Computed values

When diffusion of the pair of substitutional S and a vacancy on Ru sites along the Σ5 (310)[001] symmetric tilt grain boundary in CsCl-type RuAl is calculated with RPBE (remark: not checked against measurements; may depend on the cell's width; the defect's lowest form includes an antisite, and might come apart), the segregation energy from the same defect in bulk RuAl (negative if bound) is -2.49 eV.
We ran PBEsol on diffusion of the pair of substitutional S and a vacancy on Ru sites along the coincidence interface of RuAl(110) with Ta-terminated WC-type TaN(0001) (matched at 6:10 surface cells, rotated by 24.7°, TaN strained by 1.6% and -0.5%) (remark: the same calculation in r2SCAN missed its lab check; an idealized interface; the defect's lowest form includes an antisite, and might come apart) and found that its segregation energy from the same defect in bulk RuAl (negative if bound) is -0.92 eV.